Q: What does r²SCAN+rVV10 give for neodymium copper telluride (Nd₂CuTe₄) [P2₁, No. 4] (remark: 4f moments left out)?
A: The net magnetization is 0.00 μB/atom.

Task: estimate the r²SCAN with the RPA's correction result for the Ti-Rh-In compound TiRh₄In₃ [I4/mmm, No. 139].
Answer: mean energy of a vacancy set including the random-phase approximation correction 1.57 eV

Task: estimate the r²SCAN result for sodium palladium silicide (NaPd₂Si₂) [I4/mmm, No. 139].
Answer: elongation of the Wulff shape 1, equilibrium crystal shape (ECS) flatness 1.17, area fraction of the dominant facet family in the Wulff shape 35.2 %, weighted surface energy γ̄ (Wulff shape) 0.92 J/m2, formation energy of a 5 nm nanoparticle -0.368 eV/atom and degree of sphericity of the equilibrium crystal habit 0.95

Q: What does the study of doping limits (r²SCAN+rVV10, against HSE06's band edges) give for K₂(NO₂)(NO₃) [P1, No. 1]?
A: The p-type doping limit relative to the valence band maximum is 2.53 eV.

Q: What does r²SCAN give for Ba4Y2Cu6NiO15 [Cmmm]?
A: The volumetric mass density is 6.25 g/cm3, the energy above the lowest-energy combination of other phases is 18 meV per atom, the cohesive energy (E_coh) is 5.10 eV/atom and the electronic DOS g(EF) is 0.12 per eV per atom.

Task: estimate the r²SCAN result for Th2Zr3Si4 [P41212].
Answer: net magnetization 0.00 μB/atom

Q: What does an optimally tuned hybrid (PBE-based) give for sulvanite-type Cu3VTe4 [P-43m]?
A: The tuned short-range exact-exchange admixture is 14.7 % and the spread Ω of the Wannier function used in the optimal tuning is 3.26 Å².

Q: What does rev-vdW-DF2 give for thallium terbium selenide (TlTbSe₂) [R3̄m, No. 166]?
A: The formation energy is -1.40 eV/atom.